Computed values

Calculations on a Ga atom (bonded to 4 O; to 5 O without the defect; 3.81 Å from the defect) at an O vacancy (charge 0; the missing O was bonded to 3 Ga; nearest metals Ga at 1.6 Å, Ga at 1.6 Å, Ga at 3.0 Å, Ga at 3.1 Å and Ga at 3.8 Å) in a-Ga2O3 with HSE06 on r2SCAN geometries (remark: such values missed their lab check; a learned potential made the glass) yield a quadrupole coupling C_Q of ⁷¹Ga of -26.6 MHz.